{"formula": "trigonal I6 K2 Th1", "sg": "P-31m", "xc": "r2SCAN+D3(BJ)", "theoretical energy gap [eV]": 3.58}
{"formula": "monoclinic Ba1 Ni1 O4 Sr2", "sg": "C2/c", "case": "P = 7.5 GPa", "xc": "rev-vdW-DF2", "theoretical energy gap [eV]": 0.55}
{"formula": "triclinic Ge7 Si4 Sn1", "sg": "P1", "case": "ε_biax = +1.6% in the (001) plane, all other strains zero", "xc": "hybrid DFT (HSE06)", "theoretical energy gap [eV]": 0.63}
{"formula": "rhombohedral Cd3 S4 Se1 Zn2", "sg": "R3m", "case": "uniaxial strain ε = -0.5% along [11-20]", "xc": "DFT-PBEsol", "lowest optical phonon frequency at Γ (imaginary shown as negative) [cm⁻¹]": 26.51}